- Mo2SeTe3 (No. 44), +2% (010) biaxial strain: LDA energy relative to the unstrained cell 9.988 meV/atom, mean in-plane stress, positive in tension 3.316 GPa
- ZrHfC2 (No. 123), lattice fixed to that of HfTiC2: PBEsol density of states within about 0.2 eV of the Fermi level 0.137 states/eV per atom, shear modulus (Hill average) 227.2 GPa, Young's modulus (Hill average) 566.9 GPa, elastic constant C11 655.8 GPa, elastic constant C12 297.9 GPa, elastic constant C13 159.8 GPa
- Ti2SiPb (No. 187): PET-OMat-S (machine-learned potential) volume 20.0 Å³ per atom
- Heusler AlFe2V, uniaxial [001] strain of -4.5%: PBE energy relative to the unstrained cell 28.73 meV/atom, uniaxial stress, positive in tension -17.87 GPa
- Sn2Si3Ge5 (No. 5), uniaxial [100] strain of -1%: PET-OMat-S (machine-learned potential) energy relative to the unstrained cell 0.739 meV/atom, uniaxial stress, positive in tension -0.933 GPa
- Hf6CN3 (No. 6), -0.75% (100) biaxial strain: r2SCAN density of states within about 0.2 eV of the Fermi level 0.376 states/eV per atom, mean in-plane stress, positive in tension -3.978 GPa
- WTaN2 (No. 174), lattice fixed to that of TaTiN2: LDA density of states within about 0.4 eV of the Fermi level 0.455 states/eV per atom
- SiGe (No. 164), +0.8% (11-20) biaxial strain: PBE lattice constant a 3.972 Å, lattice constant c 6.580 Å, density 3.743 g/cm³, mean distance to the nearest neighbour 2.432 Å, shortest distance from Si to its first shell of neighbours 2.408 Å, longest distance from Si to its first shell of neighbours 2.457 Å